## ZrN (Fm-3m), dissolved Sn, rich limits set by the pure elements or spontaneous vacancies, ignoring other compounds
PBEsol on r2SCAN geometries results
remark: the same calculation in r2SCAN missed its lab check
activation energy for N-vacancy-mediated diffusion at equilibrium under Zr-rich conditions, referenced to the most stable site: 3.92 eV
N-rich equilibrium activation enthalpy of diffusion via V_N, with its most stable site as the zero of energy: 12.84 eV

## NbN (P-6m2), dissolved Al, rich limits set by the pure elements or spontaneous vacancies, ignoring other compounds
PBEsol on r2SCAN geometries results
remark: the same calculation in r2SCAN missed its lab check; this route is in doubt
activation energy for N-vacancy-mediated diffusion at equilibrium under Nb-rich conditions, referenced to the most stable site: 8.31 eV
N-rich equilibrium activation enthalpy of diffusion via V_N, with its most stable site as the zero of energy: 16.29 eV

## titanium nitride (TiN) (Fm-3m, no. 225), Ni impurity, chemical-potential range limited by precipitation of the pure elements or by vacancies forming spontaneously, without other compounds as competing phases
PBEsol on r2SCAN geometries results
remark: the same calculation in r2SCAN missed its lab check
activation energy for N-vacancy-mediated diffusion at equilibrium under Ti-rich conditions, referenced to the most stable site: 2.68 eV
N-rich equilibrium activation enthalpy of diffusion via V_N, with its most stable site as the zero of energy: 9.10 eV